[PW91] (010) orthorhombic TiGeO4 surface in Cmmm, no. 65, 6.4 Å slab: E_vac − E_CBM = 6.10 eV